First-principles data

formula, symmetry, case, functional, remark, result
NbMoSe3S, -, isolated sheet, DFT-PBE, -, "near-Fermi-level density of states (DOS, window half-width ≈ 0.2 eV) 0.517 states/eV per atom"
Rb2PtS2, Immm, -, DFT-PBE, -, effective mass of electrons 0.72 mₑ
Cd2SeTe, R3m, -, DFT-PBE, -, isotropic shear modulus μ (Hill approximation) 13.01 GPa; Hill-averaged Young's modulus 35.10 GPa; relative energy vs. the P3m1 polymorph -2.32 meV/atom; Hill-averaged Poisson ratio 0.349; longitudinal acoustic velocity (polycrystalline average) 3.234 km s⁻¹
Al3NO3, R-3m, uniaxial [0001] strain of +2%, HSE06@PBE, -, calculated min. direct gap 5.687 eV
ordered SnSe0.25Te0.75, C2/m, cell parameters taken from Ge4SeTe3, DFT-r2SCAN, -, mean nearest-neighbour (NN) spacing 2.893 angstrom; average distance from the Sn site to its 6 nearest neighbors 2.945 angstrom
Sr2BiNbO6, Pmm2, -, DFT-PBE, doubtful, effective mass of electrons 1.93 mₑ
Ta2CN, P3m1, -, optB86b-vdW, -, "near-Fermi-level density of states (DOS, window half-width ≈ 0.2 eV) 0.572 states/eV per atom; mean Fermi velocity ⟨vF⟩ 3.452 10⁵ m/s"
rock-salt indium arsenide, -, -, DFT (LDA), -, "near-Fermi-level density of states (DOS, window half-width ≈ 0.2 eV) 0.614 states/eV per atom; mean Fermi velocity ⟨vF⟩ 8.276 10⁵ m/s"
C40 vanadium disilicide, -, uniaxial [11-20] strain of -4.5%, DFT-PBE, -, "near-Fermi-level density of states (DOS, window half-width ≈ 0.2 eV) 0.586 states/eV per atom; E_strained − E_unstrained 31.64 meV/atom; tension-positive uniaxial stress -18.29 GPa"
Ge2SbS2I3, Cmcm, -, rev-vdW-DF2, doubtful, hole effective mass (harmonic mean over directions) 1.549 mₑ
La2GaAlO6, P4/mbm, -, DFT-PBEsol, -, formation energy -3.1 eV/atom
ordered Sc0.5In0.5N, R-3m, -, MACE-MPA-0 (machine-learned potential), -, mean atomic volume 12 Å^3/atom